initially clean TiN(100) with 16.8 Cl atoms added per nm², recoil ejection of TiCl3 from the surface, kick along the outward normal to the group TiCl3 as a whole, which has 3 Ti-Cl bonds to the surface and whose Ti lies 1.69 Å below the highest atom, 0.71 nm² cell at 0 K | r2SCAN molecular dynamics (remark: not checked against measurements; may be off, as the trajectory didn't conserve energy well) | estimated outward kinetic energy of the ejected TiCl3 after a recoil of 2.662 eV 0.24 eV